DFT results

Within DD-RSH-CAM, Pd_B in cubic BP (remark: less sure for a partly filled d or f shell; a charge may not be stable) is found to have a (2+/+) CTL above the VBM of 0.07 eV and a (2+/+) CTL below the CBM of 1.89 eV.

Within r2SCAN + one-dimensional multiphonon theory with HSE06 coupling, Pd_Zr in m-ZrO2 (net spin moment: 1 μB for charge +1, 0 μB for charge 0) (remark: the same atoms are lower as another defect; the host also self-traps holes; from an extrapolated curve; such values missed their lab check badly, and real capture can be far faster) is found to have a direct multiphonon-emission cross section for valence-band hole capture at 300 K, q = 0 of 5e-18 cm².

An O atom (bonded to 4 Zn at 1.91 to 1.98 Å) in amorphous 1:1:4 indium-gallium-zinc oxide (non-defective cell, melt-quench realization 6) was studied in r2SCAN with semicore states (remark: such values missed their lab check; a learned potential made the glass), where its C_Q (e²qQ/h) of ¹⁷O equals -3.02 MHz.

Within HSE06 ΔSCF, an O atom (bonded to 2 Si at 1.62 to 1.65 Å with an angle of 139°; 4.0 Å from the defect's centre; at the interface) at a Si dangling bond (backed by three Si, a centre of the Pb family) (charge +1; 2.0 Å into the Si from the interface) in a stack of Si(111)–SiO2 interface model 2 (remark: atoms' shifts narrowly missed their lab check; one small model of the interface) is found to have a ΔBE(O 1s) vs. the interior mean of defect-free amorphous SiO2 of -0.66 eV.

Within PBEsol on HSE06 geometries, C on O's site next to F on O's site in HfZrO4 (space group Pc) (polar orthorhombic phase, Hf and Zr in alternate (001) planes, charge -2, spin 1/2, on the O site with 1 Hf and 2 Zr at a mean 2.11 Å and the O site with 2 Hf and 2 Zr at a mean 2.19 Å, about C1 symmetry, nucleus: Hf with 7 O at 2.03 to 2.26 Å, 3.38 Å from the atom with the most spin) (remark: hardly checked against measurements for such a metal; the isotropic part lacks core polarization) is found to have a ¹⁷⁷Hf Fermi contact hyperfine interaction of 30.2 MHz and a ¹⁷⁷Hf anisotropic hyperfine parameter b (A∥ = a + 2b) of -1.00 MHz.

The removal of one surface atom as TaO2(g) on O-covered Ta(110) at a coverage of 9.8 O atoms/nm², starting from the clean surface (in-plane supercell area: 0.92 nm2) was studied in rev-vdW-DF2//r2SCAN+rVV10 (remark: not checked against measurements; an upper bound), where its ΔE_removal at the most favorable site found, with any ligands drawn from the surface equals 7.82 eV.

Within r2SCAN with semicore states, an In atom (bonded to 5 O at 2.03 to 2.18 Å) in amorphous InZnO_x (In/Zn = 1/1) (non-defective cell, melt-quench realization 5) (remark: such values missed their lab check, which had only other elements; a learned potential made the glass) is found to have a ¹¹⁵In nuclear quadrupole coupling constant (C_Q) of -176 MHz.

A surface Hf atom (bonded to 6 O, and to Cl of the adsorbate; 3.2 Å below the adsorbate-free surface's top heavy atom) beside reacted SiMeCl3 (split into CH3Cl2Si (on O) and Cl (on Hf)) on non-crystalline HfO2 carrying 6.7 OH per nm² of surface (surface concentration Γ = 0.84 nm⁻²) was studied in HSE06 ΔSCF on r2SCAN+rVV10 geometries (remark: its lab check passed, but had no case like this; one small patch, and a learned potential made the glass; other products may be lower; less sure for a transition metal in a compound), where its EB(Hf 4f7/2) − EB(substrate Hf 4f7/2) equals 0.30 eV.